Computed values

Crystal, System, Functional, Remark, Result
decomposition of surface-bound CH3O to surface-bound HCHO and hydrogen adatom on Ru(10-11), -, r²SCAN+rVV10//rev-vdW-DF2, not checked against measurements, "energy change of the surface reaction, each species adsorbed on its own -0.46 eV"
uncovered Mo(110) surface, "reaction Et* → CH2=CH2* + H* (ligand's decomposition on a metal; following C2H6 → Et* + H), A = 1.12 nm² per surface cell", RPBE//r²SCAN+rVV10, not checked against measurements, E_rxn 0.01 eV; ΔE to the best-site product found -0.44 eV